Simulation summary

We ran DFT-PBEsol on the band of the Ge-B stretch of BH2 bonded to two Ge (mixed with the skeletal bend at GeH bonded to B and two Ge; the higher in wavenumber of 2 such; one mode per cell) at the reacting site after the step BH3(g) → BH2* + H* (at the two atoms of one dimer (bare Ge and bare Ge)) on bare Ge(001) slab with the (2×1) reconstruction (supercell cross-section 2.6 nm²) (remark: other bonds also changed, which the equation doesn't show; the product may have lower forms) and found that its average bond length for the stretching mode is 1.993 Å.
We ran DFT-PBEsol on the band of the Al-O stretch of OH bonded to Al (one mode per cell) at the reacting site before the step O-H* + SiMe3(NMe2) → O-SiMe3* + HNMe2 on hydroxylated α-Al$_2$O$_3$(1$\bar{1}$02) surface with 4.1 terminal and 4.1 bridging OH groups per nm² (supercell cross-section 1.2 nm²) and found that its average bond length for the stretching mode is 1.810 Å.
We ran rev-vdW-DF2 on the band of the Si-C stretch of CH2 bonded to C and Si (mixed with the skeletal bend at Si bonded to C, two Cl and O; one mode per cell) at the reacting site before the step O-H* + O-Si(nPr)Cl2* → (O)2Si(nPr)Cl* + HCl (earlier: Si(nPr)Cl3 binds at O-H and loses Cl as HCl) on SiO$_2$ (amorphous, surface OH: 4.1 nm⁻²) (supercell cross-section 1.5 nm²) (remark: one small patch, and a learned potential made the glass) and found that its average bond length for the stretching mode is 1.854 Å.
When the band of the Si-N stretch of NH2 bonded to Si (mixed with the wag of NH2 bonded to Si; the lower in wavenumber of 2 such; one mode per cell) at the reacting site before the step N-H* + SiMe3(NMe2) → N-SiMe3* + HNMe2 on a-Si$_3$N$_4$ with 4.3 NH$_2$ sites/nm² and 4.3 NH sites/nm² (supercell cross-section 1.2 nm²) is calculated with DFT-PBEsol (remark: one small patch, and a learned potential made the glass), the average bond length for the stretching mode is 1.748 Å.
When the band of the Si-Cl stretch of Cl bonded to Si (one mode per cell) at the reacting site after the step SiHCl3(g) → SiHCl2* + Cl* (at the two atoms of one dimer (bare Si and bare Si)) on otherwise Cl-terminated Si(001)-2×1 (supercell cross-section 2.4 nm²) is calculated with DFT-PBEsol (remark: the product may have lower forms), the average bond length for the stretching mode is 2.068 Å.
We ran r2SCAN+rVV10 on the band of the antisymmetric Co-C stretch of CH bonded to two C and Co (2 modes per cell) at the reacting site after the step CoCp(CO)2 → Co(C5H5)(CO)* + CO* on clean (111) surface of iridium (supercell cross-section 1.0 nm²) (remark: the product may have lower forms) and found that its average bond length for the stretching mode is 2.076 Å, its Cartesian IFC between the bonded atoms in the bond direction is 4.9 eV/Å² and its contrib. of named motion to band is 68 %.
We ran r2SCAN+rVV10 on the band of the symmetric Mo-N stretch of NH bonded to C and two Mo (mixed with the skeletal bend at C bonded to two C, Mo and N; one mode per cell) at the reacting site after the step aniline → NHPh* + H* (aniline dissociates at a bond to H) on clean (110) surface of molybdenum (supercell cross-section 1.1 nm²) (remark: the product may have lower forms) and found that its average bond length for the stretching mode is 2.234 Å, its Cartesian IFC between the bonded atoms in the bond direction is 5.7 eV/Å² and its contrib. of named motion to band is 52 %.
We ran DFT-PBEsol on the band of the O-H stretch of hydrogen-bonded OH bonded to two Zn (one mode per cell) at the reacting site before the step O-SiH2(NEt2)* + H2O → O-SiH2(OH)* + HNEt2 (earlier: SiH2(NEt2)2 binds at O-H and loses NEt2 as HNEt2) on InGaZnO$_4$ (amorphous, surface OH: 6.9 nm⁻²) (supercell cross-section 1.2 nm²) (remark: one small patch, and a learned potential made the glass) and found that its average bond length for the stretching mode is 0.989 Å.